First-principles data

Q: What does transition-state theory on rev-vdW-DF2 give for a single Mg adatom on Si(100)-(2×1), with one OH and one H on each dimer, and every OH on the same side of the row (remark: the same calculation in r2SCAN+rVV10 missed its lab check on barriers; the adatom is only metastable, as it can react with the surface; the search for paths was incomplete; a saddle lies slightly off the traced path; the prefactor is assumed, and may be tenfold off)?
A: The hopping rate per path in the easiest direction at 25 °C is 110000 s⁻¹, the hopping rate per path in the easiest direction at 100 °C is 4.9e+06 s⁻¹, the hopping rate per path in the easiest direction at 250 °C is 4.1e+08 s⁻¹ and the hopping rate per path in the easiest direction at 400 °C is 5.1e+09 s⁻¹.

Task: estimate the transition-state theory on r²SCAN+rVV10 result for a single zirconium atom on the (110) face of tantalum (remark: this method missed its lab check on barriers).
Answer: hopping rate per path in the easiest direction at 25 °C 3.5e+08 s⁻¹, hopping rate per path in the easiest direction at 100 °C 2e+09 s⁻¹, hopping rate per path in the easiest direction at 250 °C 1.5e+10 s⁻¹ and hopping rate per path in the easiest direction at 400 °C 4.4e+10 s⁻¹

Task: estimate the transition-state theory on PBEsol with r²SCAN+rVV10's prefactor result for a single palladium atom on the (111) face of platinum (remark: the same calculation in r2SCAN+rVV10 missed its lab check on barriers).
Answer: hopping rate per path in the easiest direction at 25 °C 2e+08 s⁻¹, hopping rate per path in the easiest direction at 100 °C 1.3e+09 s⁻¹, hopping rate per path in the easiest direction at 250 °C 1.1e+10 s⁻¹ and hopping rate per path in the easiest direction at 400 °C 3.7e+10 s⁻¹

Task: estimate the transition-state theory on rev-vdW-DF2 result for a lone Ag adatom on biaxially stretched graphene (1.5% tensile strain) (remark: the same calculation in r2SCAN+rVV10 missed its lab check on barriers; the prefactor is assumed, and may be tenfold off; only a scale, as the barrier is under 3 kT).
Answer: hopping rate per path in the easiest direction at 25 °C 6e+12 s⁻¹, hopping rate per path in the easiest direction at 100 °C 7.5e+12 s⁻¹, hopping rate per path in the easiest direction at 250 °C 1.1e+13 s⁻¹ and hopping rate per path in the easiest direction at 400 °C 1.4e+13 s⁻¹

Q: What does transition-state theory on r²SCAN+rVV10 give for an isolated Co atom adsorbed on Ir(111) covered by two pseudomorphic Pt overlayers (remark: not checked against measurements; the added element's arrangement is assumed; only a scale, as the barrier is under 3 kT)?
A: The hopping rate per path in the easiest direction at 400 °C is 1.5e+11 s⁻¹.

Task: estimate the transition-state theory on RPBE with rev-vdW-DF2's prefactor result for a single Nb adatom on bare β-Mo2N(001) (remark: the same calculation in r2SCAN+rVV10 missed its lab check on barriers; the adatom is metastable, as it's lower once it enters or rearranges the surface).
Answer: hopping rate per path in the easiest direction at 25 °C 290 s⁻¹, hopping rate per path in the easiest direction at 100 °C 29000 s⁻¹, hopping rate per path in the easiest direction at 250 °C 5.6e+06 s⁻¹ and hopping rate per path in the easiest direction at 400 °C 1e+08 s⁻¹

Q: What does transition-state theory on r²SCAN+rVV10 give for a single Co adatom on the Cu_0.75Pd_0.25 top layer of Cu(111) (remark: not checked against measurements; the added element's arrangement is assumed; only a scale, as the barrier is under 3 kT)?
A: The hopping rate per path in the easiest direction at 400 °C is 1.3e+11 s⁻¹.

Q: What does transition-state theory on r²SCAN+rVV10 with PBEsol's prefactor give for a single hydrogen atom on the (110) face of rhodium (remark: this method missed its lab check on barriers; the slab's magnetism may be an artefact)?
A: The hopping rate per path in the easiest direction at 25 °C is 2.4e+10 s⁻¹, the hopping rate per path in the easiest direction at 100 °C is 8.6e+10 s⁻¹, the hopping rate per path in the easiest direction at 250 °C is 3.8e+11 s⁻¹ and the hopping rate per path in the easiest direction at 400 °C is 8.9e+11 s⁻¹.

Task: estimate the transition-state theory on r²SCAN+rVV10 with PBEsol's prefactor result for a single zirconium atom on the (10-10) face of ruthenium (remark: this method missed its lab check on barriers; the slab's magnetism may be an artefact).
Answer: hopping rate per path in the easiest direction at 25 °C 5.2e+10 s⁻¹

Task: estimate the transition-state theory on rev-vdW-DF2 result for a single Mg adatom on monolayer h-BN (remark: the same calculation in r2SCAN+rVV10 missed its lab check on barriers; a barrier under about 0.01 eV isn't resolved; the prefactor is assumed, and may be tenfold off; only a scale, as the barrier is under 3 kT).
Answer: hopping rate per path in the easiest direction at 25 °C 6.2e+12 s⁻¹, hopping rate per path in the easiest direction at 100 °C 7.8e+12 s⁻¹, hopping rate per path in the easiest direction at 250 °C 1.1e+13 s⁻¹ and hopping rate per path in the easiest direction at 400 °C 1.4e+13 s⁻¹

Q: What does transition-state theory on rev-vdW-DF2 with r²SCAN+rVV10's prefactor give for a single Pb adatom on bare GaN(10-10) (remark: the same calculation in r2SCAN+rVV10 missed its lab check on barriers; assumes that the spin changes freely along the path; the prefactor is assumed, and may be tenfold off)?
A: The hopping rate per path in the easiest direction at 25 °C is 3.8e+06 s⁻¹, the hopping rate per path in the easiest direction at 100 °C is 5.3e+07 s⁻¹, the hopping rate per path in the easiest direction at 250 °C is 1.1e+09 s⁻¹ and the hopping rate per path in the easiest direction at 400 °C is 5.9e+09 s⁻¹.

Task: estimate the transition-state theory on PBEsol with r²SCAN+rVV10's prefactor result for a single Pd adatom on bare β-Si3N4(0001) (remark: the same calculation in r2SCAN+rVV10 missed its lab check on barriers; the surface is metastable, as it has a lower form).
Answer: hopping rate per path in the easiest direction at 25 °C 4.3e-26 s⁻¹, hopping rate per path in the easiest direction at 100 °C 2.1e-18 s⁻¹, hopping rate per path in the easiest direction at 250 °C 1.3e-09 s⁻¹ and hopping rate per path in the easiest direction at 400 °C 9.1e-05 s⁻¹